compound  case  method  remark  forward activation barrier from the adsorbed reactant [eV]
reaction Al(acac)(CH3)2* → Al(CH3)2* + acac* on Rh(111)  acac: acetylacetonate  r2SCAN+rVV10//rev-vdW-DF2  the same calculation in rev-vdW-DF2 missed its lab check; a bond is so stretched that an adsorbate may be little more than its pieces; the slab's lower magnetic state isn't used  1.21